Formula & Symmetry & Functional & Remark & Result \\
\hline
Pt₅Rh₇ & C2/m & r²SCAN & - & avg. Im ε_inter for λ from 800 to 2500 nm 62 \\
MoPaRb₂O₆ & I4/mmm & r²SCAN & - & electron effective mass mn* (density of states) 2.9 mₑ; effective conduction band density of states (300 K) 1.3e+20 cm^-3; spacing of the two lowest conduction bands in the spin channel of the CBM 0.10 eV; effective mass (holes) 4.8 mₑ; mdh* 11 mₑ; NV (300 K) 8.8e+20 cm^-3 \\
Sn₃Sc & Cmcm & r²SCAN & - & formation energy from the elements -0.33 eV/atom \\
NiBaAs₂ & Fmm2 & HSE06 & - & computed Eg 0.00 eV \\
Co₈MnLa₃ & R3m & r²SCAN & - & La 5d orbital occupancy per atom 2.8; centre of gravity of the occupied La 5d states with respect to the Fermi energy -2.64 eV; La 4f orbital occupancy per atom 0.3; centre of gravity of the occupied La 4f states with respect to the Fermi energy -1.74 eV; Mn 3d orbital occupancy per atom 5.5; centre of gravity of the occupied Mn 3d states with respect to the Fermi energy -3.05 eV \\
Sn₂KRbAs₂ & P3m1 & r²SCAN+rVV10 & - & closest Sn–As contact distance 2.72 Å; closest K–As contact distance 3.28 Å; closest Rb–As contact distance 3.40 Å \\
SrZnF4 & I4/mcm & r²SCAN + spin-orbit coupling & - & spin-orbit-induced spin splitting in the valence band 0.00 meV; valence-band linear Rashba/Dresselhaus spin-splitting coefficient 0.00 eV Å; SOC-induced conduction-band spin splitting 0.00 meV; coefficient α of the linear-in-k spin splitting in the conduction band 0.00 eV Å \\
C20H16Br2 & P-1 & r²SCAN+rVV10 & - & C 2p orbital occupancy per atom 3.1; H 1s orbital occupancy per atom 0.7; occupied H 1s band center relative to the valence band maximum -5.72 eV; Br 4p orbital occupancy per atom 5.2; occupied Br 4p band center relative to the valence band maximum -1.87 eV \\
BiRhDy & P6̄2m & r²SCAN & - & Dy 5d contribution to N(EF) in states per eV per Dy atom 0.36; Rh 4d contribution to N(EF) in states per eV per Rh atom 0.56; Bi 6s contribution to N(EF) in states per eV per Bi atom 0.072; Bi 6p contribution to N(EF) in states per eV per Bi atom 0.28 \\
La4Mg3Pd & P4/mmm & r²SCAN & - & spectral reflectance R(λ) at 450 nm 55 %; spectral reflectance R(λ) at 550 nm 53 %; spectral reflectance R(λ) at 633 nm 58 %; spectral reflectance R(λ) at 650 nm 58 % \\
Ta₂InS₆ & P3̄m1 & r²SCAN & - & interband ε2 at 0.5 eV 10; interband ε2 at 0.75 eV 8.6; interband ε2 at 1 eV 7.1; interband ε2 at 1.25 eV 7.5; interband ε2 at 1.5 eV 11; interband ε2 at 2 eV 8.7 \\
Sn₃InSr₃ & C2/m & r²SCAN & metallic, and in good metals electrons carry most of the heat & Pugh ratio (K/G) 1.96; vl 3.42 km s⁻¹; shear sound velocity 1.88 km s⁻¹; mean acoustic wave velocity 2.10 km s⁻¹; ΘD 195 K; minimum lattice thermal conductivity 0.39 W/m·K \\